{"compound": "Li2O2", "space_group": "#187", "system": "negative charge carriers (e⁻)", "method": "r2SCAN+SOC", "Seebeck coefficient (1e+18 cm⁻³ doping, 600 K) [uV/K]": -663, "Seebeck coefficient (1e+19 cm⁻³ doping, 600 K) [uV/K]": -465, "Seebeck coefficient (1e+20 cm⁻³ doping, 600 K) [uV/K]": -273, "Seebeck coefficient (1e+21 cm⁻³ doping, 600 K) [uV/K]": -119}
{"compound": "weberite-type TaLa3O7", "space_group": "#63", "system": "negative charge carriers (e⁻)", "method": "HSE06+SOC", "Seebeck coefficient (1e+18 cm⁻³ doping, 600 K) [uV/K]": -734, "Seebeck coefficient (1e+19 cm⁻³ doping, 600 K) [uV/K]": -536, "Seebeck coefficient (1e+20 cm⁻³ doping, 600 K) [uV/K]": -337, "Seebeck coefficient (1e+21 cm⁻³ doping, 600 K) [uV/K]": -134}
{"compound": "LaInTeO6", "space_group": "P-31c", "system": "electrons", "method": "HSE06+SOC", "Seebeck coefficient (1e+18 cm⁻³ doping, 600 K) [uV/K]": -486, "Seebeck coefficient (1e+19 cm⁻³ doping, 600 K) [uV/K]": -290, "Seebeck coefficient (1e+20 cm⁻³ doping, 600 K) [uV/K]": -122}
{"compound": "ordered Ge0.5Si0.5S2", "space_group": "#82", "system": "positive charge carriers (holes)", "method": "r2SCAN+SOC", "Seebeck coefficient (1e+18 cm⁻³ doping, 600 K) [uV/K]": 781, "Seebeck coefficient (1e+19 cm⁻³ doping, 600 K) [uV/K]": 583, "Seebeck coefficient (1e+20 cm⁻³ doping, 600 K) [uV/K]": 386, "Seebeck coefficient (1e+21 cm⁻³ doping, 600 K) [uV/K]": 200}
{"compound": "PtPdS2", "space_group": "#47", "system": "positive charge carriers (holes)", "method": "HSE06+SOC", "Seebeck coefficient (1e+18 cm⁻³ doping, 600 K) [uV/K]": 664, "Seebeck coefficient (1e+19 cm⁻³ doping, 600 K) [uV/K]": 467, "Seebeck coefficient (1e+20 cm⁻³ doping, 600 K) [uV/K]": 281, "Seebeck coefficient (1e+21 cm⁻³ doping, 600 K) [uV/K]": 131}
{"compound": "ordered Mg0.5Cd0.5SiAs2", "space_group": "#82", "system": "positive charge carriers (holes)", "method": "r2SCAN+SOC", "Seebeck coefficient (1e+18 cm⁻³ doping, 600 K) [uV/K]": 610, "Seebeck coefficient (1e+19 cm⁻³ doping, 600 K) [uV/K]": 416, "Seebeck coefficient (1e+20 cm⁻³ doping, 600 K) [uV/K]": 249, "Seebeck coefficient (1e+21 cm⁻³ doping, 600 K) [uV/K]": 121}
{"compound": "ordered Mg0.75Hg0.25Se", "space_group": "#215", "system": "negative charge carriers (e⁻)", "method": "r2SCAN+SOC", "Seebeck coefficient (1e+18 cm⁻³ doping, 600 K) [uV/K]": -363, "Seebeck coefficient (1e+19 cm⁻³ doping, 600 K) [uV/K]": -179, "Seebeck coefficient (1e+20 cm⁻³ doping, 600 K) [uV/K]": -65}
{"compound": "AlIn2Sb3", "space_group": "#119", "system": "positive charge carriers (holes)", "method": "HSE06+SOC", "Seebeck coefficient (1e+18 cm⁻³ doping, 600 K) [uV/K]": 497, "Seebeck coefficient (1e+19 cm⁻³ doping, 600 K) [uV/K]": 306, "Seebeck coefficient (1e+20 cm⁻³ doping, 600 K) [uV/K]": 142}
{"compound": "hieratite (K2SiF6)", "system": "positive charge carriers (holes)", "method": "r2SCAN+SOC", "remark": "The holes are so heavy that they may hop rather than move in bands, which the calculation assumes", "Seebeck coefficient (1e+18 cm⁻³ doping, 600 K) [uV/K]": 896, "Seebeck coefficient (1e+19 cm⁻³ doping, 600 K) [uV/K]": 697, "Seebeck coefficient (1e+20 cm⁻³ doping, 600 K) [uV/K]": 499, "Seebeck coefficient (1e+21 cm⁻³ doping, 600 K) [uV/K]": 300}
{"compound": "HgMg2Te3", "space_group": "#9", "system": "negative charge carriers (e⁻)", "method": "HSE06+SOC", "Seebeck coefficient (1e+18 cm⁻³ doping, 600 K) [uV/K]": -352, "Seebeck coefficient (1e+19 cm⁻³ doping, 600 K) [uV/K]": -170, "Seebeck coefficient (1e+20 cm⁻³ doping, 600 K) [uV/K]": -66}
{"compound": "Tl3BiCl6", "space_group": "P42/m", "system": "electrons", "method": "HSE06+SOC", "Seebeck coefficient (1e+18 cm⁻³ doping, 600 K) [uV/K]": -565, "Seebeck coefficient (1e+19 cm⁻³ doping, 600 K) [uV/K]": -369, "Seebeck coefficient (1e+20 cm⁻³ doping, 600 K) [uV/K]": -189, "Seebeck coefficient (1e+21 cm⁻³ doping, 600 K) [uV/K]": -41}
{"compound": "Ca2BiO2(AsO4)", "space_group": "Cmc21", "system": "electrons", "method": "r2SCAN+SOC", "Seebeck coefficient (1e+18 cm⁻³ doping, 600 K) [uV/K]": -652, "Seebeck coefficient (1e+19 cm⁻³ doping, 600 K) [uV/K]": -454, "Seebeck coefficient (1e+20 cm⁻³ doping, 600 K) [uV/K]": -258, "Seebeck coefficient (1e+21 cm⁻³ doping, 600 K) [uV/K]": -72}
{"compound": "GaAuSe2", "space_group": "#84", "system": "positive charge carriers (holes)", "method": "HSE06+SOC", "Seebeck coefficient (1e+18 cm⁻³ doping, 600 K) [uV/K]": 603, "Seebeck coefficient (1e+19 cm⁻³ doping, 600 K) [uV/K]": 406, "Seebeck coefficient (1e+20 cm⁻³ doping, 600 K) [uV/K]": 217, "Seebeck coefficient (1e+21 cm⁻³ doping, 600 K) [uV/K]": 75}
{"compound": "SrB6", "space_group": "#221", "system": "positive charge carriers (holes)", "method": "HSE06+SOC", "Seebeck coefficient (1e+18 cm⁻³ doping, 600 K) [uV/K]": 234, "Seebeck coefficient (1e+19 cm⁻³ doping, 600 K) [uV/K]": 376, "Seebeck coefficient (1e+20 cm⁻³ doping, 600 K) [uV/K]": 199, "Seebeck coefficient (1e+21 cm⁻³ doping, 600 K) [uV/K]": 72}
{"compound": "Cd2Zn2TeSe3", "space_group": "C2", "system": "holes", "method": "r2SCAN+SOC", "Seebeck coefficient (1e+18 cm⁻³ doping, 600 K) [uV/K]": 588, "Seebeck coefficient (1e+19 cm⁻³ doping, 600 K) [uV/K]": 392, "Seebeck coefficient (1e+20 cm⁻³ doping, 600 K) [uV/K]": 210, "Seebeck coefficient (1e+21 cm⁻³ doping, 600 K) [uV/K]": 82}
{"compound": "ordered HgTe0.75Se0.25", "space_group": "#31", "system": "negative charge carriers (e⁻)", "method": "r2SCAN+SOC", "remark": "The undoped crystal's own electrons and holes change the coefficient by 10 μV/K or more up to 10¹⁸ per cm³ at 300 K, up to 10¹⁹ at 600 K and up to 10¹⁹ at 900 K, and the second set's often at heavier doping and lower temperature too. Those values hang on the gap, and on giving electrons and holes the same relaxation time. r2SCAN usually makes a gap too narrow. HSE06 gives these bands no gap", "Seebeck coefficient (1e+18 cm⁻³ doping, 600 K) [uV/K]": -75, "Seebeck coefficient (1e+19 cm⁻³ doping, 600 K) [uV/K]": -95, "Seebeck coefficient (1e+20 cm⁻³ doping, 600 K) [uV/K]": -44}
{"compound": "cubic NiP2", "space_group": "Pa-3", "system": "electrons", "method": "HSE06+SOC", "Seebeck coefficient (1e+18 cm⁻³ doping, 600 K) [uV/K]": 111, "Seebeck coefficient (1e+19 cm⁻³ doping, 600 K) [uV/K]": 106, "Seebeck coefficient (1e+20 cm⁻³ doping, 600 K) [uV/K]": 44, "Seebeck coefficient (1e+21 cm⁻³ doping, 600 K) [uV/K]": -83}
{"compound": "RbSb2PO12S2", "space_group": "#2", "system": "negative charge carriers (e⁻)", "method": "r2SCAN+SOC", "Seebeck coefficient (1e+18 cm⁻³ doping, 600 K) [uV/K]": -676, "Seebeck coefficient (1e+19 cm⁻³ doping, 600 K) [uV/K]": -478, "Seebeck coefficient (1e+20 cm⁻³ doping, 600 K) [uV/K]": -281, "Seebeck coefficient (1e+21 cm⁻³ doping, 600 K) [uV/K]": -104}
{"compound": "InBa4SbO8", "space_group": "#65", "system": "negative charge carriers (e⁻)", "method": "r2SCAN+SOC", "Seebeck coefficient (1e+18 cm⁻³ doping, 600 K) [uV/K]": -472, "Seebeck coefficient (1e+19 cm⁻³ doping, 600 K) [uV/K]": -277, "Seebeck coefficient (1e+20 cm⁻³ doping, 600 K) [uV/K]": -110}
{"compound": "Mg2AsPO7", "space_group": "#8", "system": "positive charge carriers (holes)", "method": "r2SCAN+SOC", "Seebeck coefficient (1e+18 cm⁻³ doping, 600 K) [uV/K]": 758, "Seebeck coefficient (1e+19 cm⁻³ doping, 600 K) [uV/K]": 560, "Seebeck coefficient (1e+20 cm⁻³ doping, 600 K) [uV/K]": 362, "Seebeck coefficient (1e+21 cm⁻³ doping, 600 K) [uV/K]": 171}
{"compound": "cinnabar HgTe", "system": "positive charge carriers (holes)", "method": "r2SCAN+SOC", "remark": "The undoped crystal's own electrons and holes change the coefficient by 10 μV/K or more up to 10¹⁸ per cm³ at 600 K and up to 10¹⁹ at 900 K, and the second set's often at heavier doping and lower temperature too. Those values, of which some even have their sign reversed, hang on the gap, and on giving electrons and holes the same relaxation time. r2SCAN usually makes a gap too narrow. HSE06 gives these bands a gap of 0.89 eV", "Seebeck coefficient (1e+18 cm⁻³ doping, 600 K) [uV/K]": 557, "Seebeck coefficient (1e+19 cm⁻³ doping, 600 K) [uV/K]": 433, "Seebeck coefficient (1e+20 cm⁻³ doping, 600 K) [uV/K]": 240, "Seebeck coefficient (1e+21 cm⁻³ doping, 600 K) [uV/K]": 88}
{"compound": "rhombohedral LaOF", "system": "negative charge carriers (e⁻)", "method": "r2SCAN+SOC", "Seebeck coefficient (1e+18 cm⁻³ doping, 600 K) [uV/K]": -735, "Seebeck coefficient (1e+19 cm⁻³ doping, 600 K) [uV/K]": -537, "Seebeck coefficient (1e+20 cm⁻³ doping, 600 K) [uV/K]": -338, "Seebeck coefficient (1e+21 cm⁻³ doping, 600 K) [uV/K]": -142}
{"compound": "rock salt CaO", "space_group": "#225", "system": "negative charge carriers (e⁻)", "method": "r2SCAN+SOC", "Seebeck coefficient (1e+18 cm⁻³ doping, 600 K) [uV/K]": -621, "Seebeck coefficient (1e+19 cm⁻³ doping, 600 K) [uV/K]": -423, "Seebeck coefficient (1e+20 cm⁻³ doping, 600 K) [uV/K]": -231, "Seebeck coefficient (1e+21 cm⁻³ doping, 600 K) [uV/K]": -78}
{"compound": "ordered GeTe0.8Se0.2", "space_group": "#139", "system": "positive charge carriers (holes)", "method": "HSE06+SOC", "Seebeck coefficient (1e+18 cm⁻³ doping, 600 K) [uV/K]": 240, "Seebeck coefficient (1e+19 cm⁻³ doping, 600 K) [uV/K]": 274, "Seebeck coefficient (1e+20 cm⁻³ doping, 600 K) [uV/K]": 169, "Seebeck coefficient (1e+21 cm⁻³ doping, 600 K) [uV/K]": 62}